First-principles data

* ferroelectric LN, vanadium replacing lithium: DD-RSH-CAM (remark: this method missed its lab check on levels) emission width at 300 K (electron capture at charge +3) 0.82 eV
* amorphous In-Zn oxide (In:Zn = 1:3), O atom (bonded to 4 Zn; 3.22 Å from the defect) at an O vacancy holding one H (charge -1; as H on metal; the missing O was bonded to 2 In and 2 Zn; nearest metals Zn at 2.1 Å, In at 2.2 Å, In at 2.3 Å, Zn at 2.8 Å and Zn at 3.0 Å): r²SCAN (remark: not checked against measurements; a learned potential made the glass; it may ionize in a larger cell; metals trap two of the electrons, and in HSE06 such forms are almost never as stable as charge +1; without the cell's charged background, about 0.2 eV higher per unit of positive charge; with the core hole its sign may differ) initial-state O 1s binding-energy shift (relative to its element's mean in the defect-free film) 0.16 eV, initial-state O 1s binding-energy shift (relative to the same atom without the defect) 0.05 eV
* molybdenum phosphide [P-6m2], lithium replacing molybdenum (Li_Mo), chemical potentials bounded by the elemental phases or spontaneous vacancy formation, competing compounds not considered: PBEsol on r2SCAN geometries (remark: not checked against measurements) solution energy (Mo-rich, Li from bulk Li) 1.24 eV, solution energy (P-rich, Li from bulk Li) -0.28 eV
* Si on Hf's site near the interface of amorphous HfO2 on amorphous In3GaZn2O8, 0.2 Å into the amorphous In3GaZn2O8 from interface 1, at a site bonded to 6 O: TASK (remark: one site in one model; includes a wider rearrangement of the stack; involves a charge at which the stack's own anions bond to each other; not converged with the cell's size; the same calculation in HSE06 missed its lab check) effective correlation energy U (charge +1) -0.86 eV
* single Ag atom adsorbed on Ru(0001) at a biaxial strain of −3%: r2SCAN+rVV10 distance to the nearest Ru atom (at its lowest site) 2.73 Å, height above the clean surface's outermost atom (at its lowest site) 2.26 Å, Bader charge (at its lowest site) 0.08 e, magnitude of its Hirshfeld spin moment (at its lowest site) 0.00 μB, energy in the hcp hollow less that in the fcc hollow 0.003 eV
* rutile stannic oxide [P42/mnm], aluminum replacing tin complexed with nitrogen replacing oxygen (Al_Sn–N_O), charge -1, spin 1/2, about C2v symmetry, nucleus: Sn with 5 O at 2.07 to 2.09 Å and 1 N at 2.11 Å, 2.11 Å from the atom with the most spin, mean of 2 alike: PBEsol on HSE06 geometries net spin on the atom (in its Voronoi cell) -0.005 electrons
* β-Si3N4(0001) with 6.0 NH2 and 6.0 NH per nm², etch step (*N)2(*NH)Sn(NH2) + HF(g) → (*N)2(*NH)SnF + NH3(g) (HF replacing NH2; Sn in place of the reacting Si atom), 1.50 nm² cell: transition-state theory on r2SCAN+rVV10 (remark: this method missed its lab check on barriers) log10 of the rate constant of crossing the barrier in s⁻¹ (from the adsorbed state, 25 °C) 7.5, log10 of the rate constant of crossing the barrier in s⁻¹ (from the adsorbed state, 250 °C) 9.7, log10 of the rate constant of crossing the barrier in s⁻¹ (from the adsorbed state, 600 °C) 10.9
* reaction Al(CH3CH(CH2)CH3)2* + CuI* → Al(CH3CH(CH2)CH3)2I* + Cu* on Al/Cu-terminated θ-CuAl2(101): RPBE//rev-vdW-DF2 (remark: only an estimate, as no saddle converged) activation barrier from the separately adsorbed reactants 0.40 eV
* an O vacancy near the interface of SiO2 on Si(001) (model 3), 4.2 Å into the amorphous SiO2 from interface 1, at a site bonded to 2 Si, Fermi level at the VBM of Si, against O2 molecules: r²SCAN (remark: one site in one model; not checked against measurements) formation energy (charge +2) 9.45 eV, formation energy (charge +1) 8.50 eV, formation energy (charge 0) 5.52 eV
* cobalt [Fm-3m], Cu-C pair (Cu on Co's site and interstitial C), 108-site cell, d_pair = 3.04 Å, 3 host neighbors in common, CN(C–Co) = 6: r²SCAN (remark: not checked against measurements; r2SCAN overstates cobalt's moment) binding energy (positive if they attract) 0.055 eV
* SiH3Cl(ads) → SiH3(ads) + Cl(ads) over EtCp-precovered (1.9 per nm²) Co/Si-terminated CoSi(100), lateral cell area: 1.56 nm²: rev-vdW-DF2 Si-Cl distance in the transition state (breaking bond) 2.93 Å, magnitude of the transition state's imaginary frequency (rigid slab) 77 cm-1, net Bader charge on the adsorbate in the transition state -0.43 e, zero-point correction to the forward barrier -0.01 eV
* amorphous In-Ga-Zn oxide (In:Ga:Zn = 1:1:2), O atom (bonded to 2 In and 2 Zn; 3.68 Å from the defect) at interstitial H (charge -1; as a hydroxyl; nearest metals Zn at 2.2 Å, In at 2.4 Å, Zn at 2.4 Å, Zn at 2.7 Å and Zn at 3.0 Å): LAK on r2SCAN geometries (remark: such values missed their lab check; a learned potential made the glass; it may ionize in a larger cell; metals trap two of the electrons, and in HSE06 such forms are almost never as stable as charge +1) quadrupole coupling C_Q of ¹⁷O -3.57 MHz
* a-In-Ga-O (cation ratio In:Ga = 1:1), In atom (bonded to 5 O; 3.34 Å from the defect) at an O vacancy holding one H (charge +1; as H on metal; the missing O was bonded to 3 In and 1 Ga; nearest metals In at 2.5 Å, In at 2.5 Å, In at 2.7 Å, Ga at 2.7 Å and In at 3.0 Å): LAK on r2SCAN geometries (remark: such values missed their lab check, which had only other elements; a learned potential made the glass; includes a lasting rearrangement of the glass) quadrupole coupling C_Q of ¹¹⁵In 294 MHz
* a-In-Zn-O (cation ratio In:Zn = 1:5), O atom (bonded to 1 In and 3 Zn at 1.90 to 2.08 Å), pristine, quenched model 6: r2SCAN with semicore states (remark: such values missed their lab check; a learned potential made the glass) quadrupole coupling C_Q of ¹⁷O -2.63 MHz
* gas-phase dissociative ionization e⁻ + LaCl3(py) → LaCl2(py)⁺ (rearranged) + Cl + 2 e⁻, py: pyridine: B2GP-PLYP-D3(BJ)//ωB97X-D3(BJ) (remark: not checked against measurements) thermochemical threshold energy at 0 K 10.45 eV
* one Si atom on free-standing monolayer h-BN with a four-atom hole (one N and its three neighbours) whose 6 rim atoms each carry one H, where it lands: r2SCAN+rVV10 distance from the sheet's mid-plane 2.29 Å, Bader charge of Si 0.08 e, magnetic moment in the PAW sphere of Si 0.51 μB, shortest distance from the guest Si to the sheet's N 2.11 Å, largest displacement of an atom of the sheet 0.59 Å, net spin moment 2 μB
* aqueous-phase Si–H scission of SiH(OH)2-H by the HF2⁻ ion, 3 additional explicit H₂O, etchant at 1 mol L⁻¹, associative reaction path: r2SCAN-D4/SMD//B3LYP-D4 (remark: this method missed its lab check) Gibbs energy of the reactant complex relative to the separated reactants (25 °C) 0.7 kJ/mol, Gibbs energy of the first transition state relative to the separated reactants (Si-F forms, 25 °C) 37.4 kJ/mol, Gibbs energy of the intermediate relative to the separated reactants (adduct, 25 °C) 18.1 kJ/mol, Gibbs energy of the second transition state relative to the separated reactants (Si-H breaks and H transfer, 25 °C) 33.8 kJ/mol, Gibbs energy of the product complex relative to the separated reactants (25 °C) -100.3 kJ/mol
* oxidative attack of H2O2 on the Si–Ge bond of the Si(OH)3–Ge(GeH3)3 cluster model of SiGe in water, stepwise oxidative pathway, 1 M etchant, 3 added explicit waters: ωB97M-V/SMD//B3LYP-D4 (remark: this method missed its lab check; the change with temperature is unreliable; ωB97M-V's barriers for Ge and SiGe are far above those from measured etch rates) Gibbs energy barrier at 80 °C (largest rise from the reactants or any minimum reached first) 100.2 kJ/mol, log10 of the Eyring rate per bond in s⁻¹ (80 °C, 1 mol/L of etchant) -2.0
* rhombohedral yttrium oxyfluoride [R-3m], barium replacing yttrium (Ba_Y), Δμ_i = 0 for all elements, relative to the elemental phases: HSE06 (remark: a hybrid suits this metal reservoir poorly; not checked against measurements) formation energy with Fermi level in mid gap 3.63 eV, most stable charge with Fermi level in mid gap -1 e, formation energy with Fermi level at valence band top (charge +3) 3.07 eV, formation energy with Fermi level at valence band top (charge +2) 3.39 eV, formation energy with Fermi level at valence band top (charge +1) 4.09 eV, formation energy with Fermi level at valence band top (charge -1) 6.95 eV
* diamond-cubic germanium, divacancy (V_Ge–V_Ge), ground-state configuration in each charge state: r²SCAN (remark: the spin is unsure) lowest principal value of the elastic dipole (positive if it expands the crystal) (charge 0) -17.3 eV, middle principal value of the elastic dipole (positive if it expands the crystal) (charge 0) -17.3 eV, highest principal value of the elastic dipole (positive if it expands the crystal) (charge 0) -1.4 eV
* gaseous NbO(NH2)3, name: triamidooxoniobium: G0W0@ωB97X-D3(BJ)//ωB97X-D3(BJ) (remark: not checked against measurements; a structure keeps a stray imaginary mode) binding energy of occupied level 7 (counted from the highest, with levels of like energy grouped) 25.8 eV, binding energy of occupied level 8 (counted from the highest, with levels of like energy grouped) 26.2 eV
* NH3 on the (321) surface of molybdenum precovered with 14.4 NH species per nm², lateral cell area: 1.11 nm²: rev-vdW-DF2 (remark: this method missed its lab check on clean surfaces; the search may have missed a lower arrangement of the layer) adsorption energy (negative if bound) -0.70 eV, change in adsorption energy from the clean surface (positive if weaker) 0.49 eV
* C [Fd-3m], S on C's site next to S on C's site, charge +2, C3v symmetry: r²SCAN mean distance from S to 3 C neighbours (for the defect's S with the shorter distance to its nearest C) 1.655 Å, mean distance from S to 3 C neighbours (for the defect's S with the longer distance to its nearest C) 1.671 Å, net spin moment 0 μB
* H interstitial near where Al2SiO5 meets the (0001) face of GaN, in GaN, 0.3 Å from interface 2 on its N face (000-1) facing Al2SiO5, relaxed with 1 N bond(s) at charge +1 and 1 Si bond(s) at charge -1: HSE06 (remark: one site in one model; shallow levels aren't counted) stable charge with the Fermi level at the VBM of GaN 1 e, stable charge with the Fermi level at the CBM of GaN -1 e